Compound, Space group, Theory, Result
Mg5Au4Ga4, I4/m, r²SCAN, nearest neighbours (Au–Ga) 2.66 Å; nearest neighbours (Mg–Au) 2.70 Å
Y2RhIrGa, Imm2, r²SCAN, nearest neighbours (Ir–Ga) 2.55 Å; nearest neighbours (Rh–Ga) 2.55 Å; nearest neighbours (Y–Rh) 2.92 Å